Computed values

According to r2SCAN+rVV10, polar orthorhombic (Pca21) Hf0.5Zr0.5O2 with Sc on 6.25% of the cation sites and compensating vacancies on 1.56% of the O sites ((001)-oriented film at +3% biaxial strain, single Hf15Zr15Sc2O63 special quasirandom structure) (remark: not checked against measurements) has a mean static relative permittivity at constant strain of 26.4, an out-of-plane static dielectric constant at fixed strain of 27.3, a tr(ε∞)/3 of 4.83, a static relative permittivity εr along the long axis a at constant strain of 21.4, a low-frequency dielectric constant along [010], clamped cell of 30.5 and a clamped static relative permittivity along the polar axis c of 27.3. According to r2SCAN meta-GGA, tetragonal (P42/nmc) Hf0.5Zr0.5O2 with La on 12.5% of the cation sites and compensating vacancies on 3.12% of the O sites (clamped to the polar phase's (001) plane at -2% biaxial strain, in its own lowest orientation, one quasi-random Hf14Zr14La4O62 cell) (remark: the same calculation in r2SCAN+rVV10 missed its lab check; the tetragonal cell is distorted, and is tetragonal only on average) has a mean static relative permittivity at constant strain of 33.1, an out-of-plane static permittivity at constant strain, with the four-fold axis perpendicular to the film of 29.6, an ε_min^S (static, smallest principal value) of 27.8, a median principal value of the static relative permittivity tensor, constant strain of 33.4 and a highest principal static k value at fixed strain of 38.2. According to HSE06 hybrid DFT, monoclinic ZrO2 (P21/c) alloyed with Ge at 6.25% of the metal sites (cell and ions relaxed to zero stress, single Zr30Ge2O64 SQS cell) has a mean static relative permittivity at constant strain of 19.2, an ε_min^S (static, smallest principal value) of 16.7, a median principal value of the static relative permittivity tensor, constant strain of 19.7 and a highest principal static k value at fixed strain of 21.3. According to r2SCAN+rVV10, Y-doped monoclinic Hf0.5Zr0.5O2 (P21/c) with Y on 12.5% of cation sites and charge-compensating vacancies on 3.12% of O sites (Hf14Zr14Y4O62 SQS supercell, one configuration, matched to the polar phase's (001) plane at +2% biaxial strain, own lowest-energy orientation) (remark: not checked against measurements) has a mean static relative permittivity at constant strain of 18.1, a clamped out-of-plane static permittivity, with the long and twofold axes both in the film plane of 20.2, a tr(ε∞)/3 of 4.57, an ε_min^S (static, smallest principal value) of 15.8, a median principal value of the static relative permittivity tensor, constant strain of 18.4 and a highest principal static k value at fixed strain of 20.2. At the DFT (PBEsol) level, tetragonal (P42/nmc) HfO2 with Ba on 6.25% of the cation sites and compensating vacancies on 3.12% of the O sites (stress-free, one quasi-random Hf30Ba2O62 cell) (remark: the same calculation in r2SCAN+rVV10 missed its lab check; the tetragonal cell is distorted, and is tetragonal only on average) shows a mean static relative permittivity at constant strain of 28.0, an ε_min^S (static, smallest principal value) of 23.9, a median principal value of the static relative permittivity tensor, constant strain of 28.0 and a highest principal static k value at fixed strain of 32.0. At the r2SCAN+rVV10 level, t-phase HfO2 (P42/nmc) with 6.25% Y (cation-site basis) and 1.56% compensating O vacancies (O-site basis) (Hf30Y2O63 SQS supercell, one configuration, matched to the polar phase's (001) plane at +3% biaxial strain, own lowest-energy orientation) (remark: this method missed its lab check; the tetragonal cell is distorted, and is tetragonal only on average) shows a mean static relative permittivity at constant strain of 27.4, a static permittivity normal to the film at fixed strain, with its fourfold axis in the film's plane of 27.0, an ε_min^S (static, smallest principal value) of 17.3, a median principal value of the static relative permittivity tensor, constant strain of 26.7 and a highest principal static k value at fixed strain of 38.1. At the r2SCAN+rVV10 with PBEsol's Born charges and ε∞ level, a superlattice of alternating (110) layers of perovskite SrTiO3 and BaTiO3 (2 and 2 cation planes in turn, stress-free, space group Pc, pseudocubic axes a ≤ b, single domain at 0 K and fixed strain) (remark: this method missed its lab check; the cell is polar, so this may be a frozen ferroelectric's response; omits the quantum motion that keeps real SrTiO3 non-polar) shows a mean zero-frequency dielectric permittivity ε(0) of 110, an out-of-plane static dielectric constant of 101, a static dielectric constant ε0 in the a direction of 86.1, a static dielectric constant along b of 86.1 and a static dielectric constant along c of 158. According to DFT-LDA, the 16-formula-unit rutile TiO2 cell containing 1 Be in place of Ti and 1 more in interstitial positions (lowest arrangement found, stress-free, space group C2/m, the ideal rutile cell's axes a ≤ b, single domain at 0 K and fixed strain) (remark: the same calculation in r2SCAN+rVV10 missed its lab check; the rutile cell is partly reconstructed; the rutile cell can't hold a distortion that may lower it; undoped rutile TiO2 comes out much too soft) has a mean zero-frequency dielectric permittivity ε(0) of 130, a static dielectric constant ε0 in the a direction of 72.7, a static dielectric constant along b of 130 and a static dielectric constant along c of 187. At the DFT-LDA level, t-phase Hf0.5Zr0.5O2 (P42/nmc) with 6.25% Y (cation-site basis) and 1.56% compensating O vacancies (O-site basis) (Hf15Zr15Y2O63 SQS supercell, one configuration, matched to the polar phase's (111) plane at +3% biaxial strain, own lowest-energy orientation) (remark: the same calculation in r2SCAN+rVV10 missed its lab check; the tetragonal cell is distorted, and is tetragonal only on average) shows a mean static relative permittivity at constant strain of 35.9, a zero-frequency out-of-plane permittivity, strain-clamped, with the fourfold axis roughly 55° from the film normal of 23.6, an ε_min^S (static, smallest principal value) of 20.9, a median principal value of the static relative permittivity tensor, constant strain of 33.6 and a highest principal static k value at fixed strain of 53.2. According to r2SCAN meta-GGA, polar orthorhombic (Pca21) Hf0.5Zr0.5O2 with Ga on 6.25% of the cation sites and compensating vacancies on 1.56% of the O sites ((001)-oriented film at +1% biaxial strain, single Hf15Zr15Ga2O63 special quasirandom structure) (remark: not checked against measurements) has a mean static relative permittivity at constant strain of 26.3, an out-of-plane static dielectric constant at fixed strain of 29.3, a tr(ε∞)/3 of 4.80, a static relative permittivity εr along the long axis a at constant strain of 20.9, a low-frequency dielectric constant along [010], clamped cell of 28.7 and a clamped static relative permittivity along the polar axis c of 29.3. At the r2SCAN+rVV10 with PBEsol's Born charges and ε∞ level, perovskite-phase BaZrO3 ((001) film coherently strained by 0% in plane, I4/mcm, pseudocubic frame with a ≤ b, monodomain at 0 K and fixed strain) (remark: not checked against measurements; its symmetry isn't settled) shows a mean zero-frequency dielectric permittivity ε(0) of 48.9, an out-of-plane static dielectric constant of 48.3, a static dielectric constant ε0 in the a direction of 49.2, a static dielectric constant along b of 49.2 and a static dielectric constant along c of 48.3. According to DFT (PBEsol), polar orthorhombic (Pca21) ZrO2 with La on 6.25% of the cation sites and compensating vacancies on 1.56% of the O sites ((111)-oriented film at -2% biaxial strain, single Zr30La2O63 special quasirandom structure) (remark: not checked against measurements) has a mean static relative permittivity at constant strain of 27.7, an out-of-plane static dielectric constant at fixed strain of 29.8, a tr(ε∞)/3 of 5.45, a static relative permittivity εr along the long axis a at constant strain of 23.1, a low-frequency dielectric constant along [010], clamped cell of 28.0 and a clamped static relative permittivity along the polar axis c of 32.1. According to r2SCAN+rVV10, t-phase Hf0.5Zr0.5O2 (P42/nmc) with 12.5% Er (cation-site basis) and 3.12% compensating O vacancies (O-site basis) (cell and ions relaxed to zero stress, single Hf14Zr14Er4O62 SQS cell) (remark: this method missed its lab check) has a mean static relative permittivity at constant strain of 30.9, an ε_min^S (static, smallest principal value) of 25.2, a median principal value of the static relative permittivity tensor, constant strain of 33.0 and a highest principal static k value at fixed strain of 34.5. According to DFT (PBEsol), polar orthorhombic (Pca21) HfO2 with Gd on 6.25% of the cation sites and compensating vacancies on 1.56% of the O sites ((111)-oriented film at 0% biaxial strain, single Hf30Gd2O63 special quasirandom structure) (remark: not checked against measurements) has a mean static relative permittivity at constant strain of 22.6, an out-of-plane static dielectric constant at fixed strain of 22.4, a tr(ε∞)/3 of 5.08, a static relative permittivity εr along the long axis a at constant strain of 20.0, a low-frequency dielectric constant along [010], clamped cell of 24.4 and a clamped static relative permittivity along the polar axis c of 23.4. According to r2SCAN meta-GGA, t-phase Hf0.5Zr0.5O2 (P42/nmc) with 6.25% Sm (cation-site basis) and 1.56% compensating O vacancies (O-site basis) (cell and ions relaxed to zero stress, single Hf15Zr15Sm2O63 SQS cell) (remark: the same calculation in r2SCAN+rVV10 missed its lab check; the tetragonal cell is distorted, and is tetragonal only on average) has a mean static relative permittivity at constant strain of 38.2, an ε_min^S (static, smallest principal value) of 21.8, a median principal value of the static relative permittivity tensor, constant strain of 42.9 and a highest principal static k value at fixed strain of 50.1. At the r2SCAN+rVV10 level, polar orthorhombic (Pca21) ZrO2 with Dy on 6.25% of the cation sites and compensating vacancies on 1.56% of the O sites (cell and ions relaxed to zero stress, single Zr30Dy2O63 SQS cell) shows a mean static relative permittivity at constant strain of 25.3, a static relative permittivity εr along the long axis a at constant strain of 21.2, a low-frequency dielectric constant along [010], clamped cell of 26.4 and a clamped static relative permittivity along the polar axis c of 28.3. According to r2SCAN meta-GGA, tetragonal (P42/nmc) HfO2 with Ca on 3.12% of the cation sites and compensating vacancies on 1.56% of the O sites (clamped to the polar phase's (001) plane at 0% biaxial strain, in its own lowest orientation, one quasi-random Hf31CaO63 cell) (remark: the same calculation in r2SCAN+rVV10 missed its lab check; the tetragonal cell is distorted, and is tetragonal only on average; linear only in small fields; functionals disagree widely; the atoms moved further after the cell was relaxed, which leaves some stress) has a mean static relative permittivity at constant strain of 42.7, a static permittivity normal to the film at fixed strain, with its fourfold axis in the film's plane of 56.6, an ε_min^S (static, smallest principal value) of 23.8, a median principal value of the static relative permittivity tensor, constant strain of 40.8 and a highest principal static k value at fixed strain of 63.6. At the r2SCAN meta-GGA level, the tetragonal polymorph of Hf0.5Zr0.5O2 (P42/nmc) with silicon replacing 6.25% of the host cations (cell and ions relaxed to zero stress, single Hf15Zr15Si2O64 SQS cell) (remark: the same calculation in r2SCAN+rVV10 missed its lab check; the tetragonal cell is distorted, and is tetragonal only on average; the cell is held, and may deform if free; functionals disagree widely) shows a mean static relative permittivity at constant strain of 51.8, an ε_min^S (static, smallest principal value) of 19.9, a median principal value of the static relative permittivity tensor, constant strain of 49.2 and a highest principal static k value at fixed strain of 86.2. At the r2SCAN+rVV10 with PBEsol's Born charges and ε∞ level, perovskite SrTiO3:Zr (1 Zr_Ti per 8 f.u.) (stress-free, space group R3, pseudocubic axes a ≤ b ≤ c, single domain at 0 K and fixed strain) (remark: this method missed its lab check; the cell is polar, so this may be a frozen ferroelectric's response; omits the quantum motion that keeps real SrTiO3 non-polar) shows a mean zero-frequency dielectric permittivity ε(0) of 98.2, a static dielectric constant ε0 in the a direction of 98.2, a static dielectric constant along b of 98.2 and a static dielectric constant along c of 98.2. At the r2SCAN+rVV10 level, polar orthorhombic (Pca21) HfO2 with Cd on 9.38% of the cation sites and compensating vacancies on 4.69% of the O sites (cell and ions relaxed to zero stress, single Hf29Cd3O61 SQS cell) shows a mean static relative permittivity at constant strain of 23.6, a static relative permittivity εr along the long axis a at constant strain of 20.5, a low-frequency dielectric constant along [010], clamped cell of 22.7 and a clamped static relative permittivity along the polar axis c of 27.5. According to HSE06 hybrid DFT, monoclinic (P21/c) HfO2 with Al on 12.5% of the cation sites and compensating vacancies on 3.12% of the O sites, with the dopants filling adjacent cation planes in turn, normal to the polar phase's a axis (Hf28Al4O62 supercell, zero stress) has a mean static relative permittivity at constant strain of 17.3, an ε_min^S (static, smallest principal value) of 14.3, a median principal value of the static relative permittivity tensor, constant strain of 17.5 and a highest principal static k value at fixed strain of 20.0. At the r2SCAN+rVV10 with PBEsol's Born charges and ε∞ level, a (001) TiO2/HfO2 SL (anatase) (2 and 2 cation planes in turn, stress-free, space group P21/m, the ideal anatase cell's axes a ≤ b, single domain at 0 K and fixed strain) (remark: this method missed its lab check) shows a mean zero-frequency dielectric permittivity ε(0) of 28.5, an out-of-plane static dielectric constant of 16.6, a static dielectric constant ε0 in the a direction of 46.0, a static dielectric constant along b of 22.7 and a static dielectric constant along c of 16.9. According to DFT (PBEsol), t-phase ZrO2 (P42/nmc) with 6.25% Sc (cation-site basis) and 1.56% compensating O vacancies (O-site basis) (Zr30Sc2O63 SQS supercell, one configuration, matched to the polar phase's (001) plane at +1% biaxial strain, own lowest-energy orientation) (remark: the same calculation in r2SCAN+rVV10 missed its lab check; functionals disagree widely) has a mean static relative permittivity at constant strain of 101.8, a static permittivity normal to the film at fixed strain, with its fourfold axis in the film's plane of 116.9, an ε_min^S (static, smallest principal value) of 20.0, a median principal value of the static relative permittivity tensor, constant strain of 92.7 and a highest principal static k value at fixed strain of 192.6. According to r2SCAN+rVV10, Hf0.5Zr0.5O2 in the polar orthorhombic Pca2_1 phase ((011)-oriented film at +2% biaxial strain, single Hf16Zr16O64 special quasirandom structure) (remark: not checked against measurements) has a mean static relative permittivity at constant strain of 25.2, an out-of-plane static dielectric constant at fixed strain of 25.9, a tr(ε∞)/3 of 4.88, a static relative permittivity εr along the long axis a at constant strain of 21.5, a low-frequency dielectric constant along [010], clamped cell of 26.9 and a clamped static relative permittivity along the polar axis c of 27.1.